Computed values

CuGaSTe [Cc], (010) surface, 12.0 Å film by BEEF-vdW (remark: doubtful: it includes the strain energy of another functional's geometry) → E_surf 0.34 J m⁻²
tetragonal Ta₄FeZn [P4/mcc], (101) slab, thickness t = 7.8 Å by HSE06 → DOS within ~0.2 eV of EF 0.709 states/eV per atom
HfNbCSn [P63mc], (10-10) surface, 8.4 Å film by r2SCAN+SOC → electron work function 3.85 eV
monoclinic In₂Ga₃P₄As [Cm], (010) slab, thickness t = 4.0 Å by HSE06 → ionisation energy 5.87 eV
tetragonal V₃Ru₄Ni [I4/mmm], (100) slab, thickness t = 4.2 Å by HSE06 → DOS within ~0.2 eV of EF 0.963 states/eV per atom
trigonal Ni₅Cu₃In₄ [P3m1], Pt_Cu (next to 5 In and 9 Ni), substitution level 1/9 by r2SCAN+rVV10 → ΔE_sub -0.60 eV
Pb5CdS6 [P-3m1], (10-10) surface, 10.7 Å film by HISS+SOC → calculated band gap Eg 1.26 eV
RaWF6 [R-3m], (11-20) surface, 11.4 Å film by HSE06 (remark: doubtful: it includes the strain energy of another functional's geometry) → E_surf 0.23 J m⁻²